First-principles data

Task: estimate the revM11 result for NbLaBa$_2$O$_6$ (I4/m) (+0.8% [100] uniaxial strain).
Answer: calculated band gap 10.2 eV

Q: What does PET-MAD-S 1.6 (machine-learned potential) give for Ge$_8$SSe$_3$Te$_4$ (R$\bar{3}$m) (remark: without LO-TO splitting)?
A: The highest zone-center phonon frequency is 176 cm⁻¹.

Task: estimate the hybrid DFT (HSE06) result for Ir$_2$MnTa (I$\bar{4}$m2) (remark: not the ground state).
Answer: transverse speed of sound in a polycrystal 2.143 km/s and elastic Debye temperature 290.8 K

Q: What does DFT (LDA) give for AlSiP (P3m1)?
A: The volume is 20 Å³ per atom.

Q: What does M06-SX give for GaScN$_2$ (P4/nmm)?
A: The calculated smallest direct gap is 1.781 eV.

Task: estimate the DFT (PBEsol) result for Sr2Ir3Ge (R-3m).
Answer: volume 19 Å³ per atom

Task: estimate the MGGAC result for AlCuSO (P2/m).
Answer: calculated band gap 1.0 eV

Task: estimate the DFT (r2SCAN) result for Pb$_2$HfGeO$_8$ (Pmmm).
Answer: mean electron effective mass 0.18 electron masses